{"formula": "dangling bond on a silicon atom with two nitrogen and one oxygen nearest neighbors, in the vicinity of the Si2N2O/Si(001) interface", "case": "3.4 Å into the amorphous Si2N2O from interface 2, total charge 0, reaction: Si• + H2 → Si-H + H", "xc": "r²SCAN", "remark": "one path at one site in one model; not checked against measurements", "reaction energy from isolated reactants to isolated products [eV]": 0.98}
{"formula": "N dangling bond bonded to two Si and one Ga, close to the interface of Si3N4 on polar Al0.25Ga0.75N faces", "case": "1.1 Å into the amorphous Si3N4 from interface 1, the metal face, (0001), of Al0.25Ga0.75N against Si3N4, total charge 0, reaction: N• + H2 → N-H + H", "xc": "HISS", "remark": "one path at one site in one model; not checked against measurements", "reaction energy from isolated reactants to isolated products [eV]": 0.20}
{"formula": "near-interface Ge dangling bond with two Si and one Ge back-bonds at SiO2 on strain-relaxed Si0.75Ge0.25(001)", "case": "1.4 Å into the Si0.75Ge0.25 from interface 1, total charge 0, reaction: Ge• + HF → Ge-F + H", "xc": "RPBE", "remark": "one path at one site in one model; not checked against measurements", "reaction energy from isolated reactants to isolated products [eV]": 1.79}
{"formula": "dangling bond on a Si atom back-bonded to two Si atoms and one O atom near the HfO2/SiO2/Si(001) interface (model 2)", "case": "0.5 Å into the Si from interface 1, the upper (001) face of Si against SiO2, total charge 0, reaction: Si• + H2 → Si-H + H", "xc": "r²SCAN", "remark": "one path at one site in one model; the same calculation in HSE06 missed its lab check", "reaction energy from isolated reactants to isolated products [eV]": 1.01}
{"formula": "Ge_2Si≡Ge• centre near the interface of SiO2 on relaxed Si0.25Ge0.75(001)", "case": "0.5 Å into the Si0.25Ge0.75 from interface 2, total charge 0, reaction: Ge• + HCl → Ge-Cl + H", "xc": "r²SCAN", "remark": "one path at one site in one model; not checked against measurements", "reaction energy from isolated reactants to isolated products [eV]": 1.15}
{"formula": "trivalent Ge center back-bonded to two Ge atoms and one O atom near the Ge(001)/Al2O3 interface", "case": "0.9 Å into the Ge from interface 1, the upper (001) face of Ge against Al2O3, total charge 0, reaction: Ge• + HF → Ge-F + H", "xc": "r²SCAN+rVV10", "remark": "one path at one site in one model; not checked against measurements", "reaction energy from isolated reactants to isolated products [eV]": 0.81}
{"formula": "Si dangling bond backed by two Si and one Ge near the SiO2/Si0.5Ge0.5(001) interface, with the Si0.5Ge0.5 strained to Si", "case": "0.8 Å into the Si0.5Ge0.5 from interface 2, total charge 0, reaction: Si• + HF → Si-F + H", "xc": "HSE", "remark": "one path at one site in one model; the bonds that change differ from those named; not checked against measurements", "reaction energy from isolated reactants to isolated products [eV]": 0.44}
{"formula": "C_3≡Si• defect near the interface of SiO2 on the polar faces of 4H-SiC", "case": "0.8 Å into the 4H-SiC from interface 1, the Si face, (0001), of 4H-SiC against SiO2, total charge 0, reaction: Si• + H2 → Si-H + H", "xc": "r²SCAN+rVV10", "remark": "one path at one site in one model; the same calculation in HSE06 missed its lab check", "reaction energy from isolated reactants to isolated products [eV]": 1.00}
{"formula": "As dangling bond, one As, one Ga and one In backbond, near the Al2O3/In0.5Ga0.5As(001) interface with As-terminated In0.5Ga0.5As", "case": "1.3 Å into the In0.5Ga0.5As from interface 1, the upper As-terminated (001) face of In0.5Ga0.5As against Al2O3, total charge 0, reaction: As-H + HCl → As-Cl + H2", "xc": "HSE", "remark": "one path at one site in one model; not checked against measurements", "reaction energy from isolated reactants to isolated products [eV]": 0.21}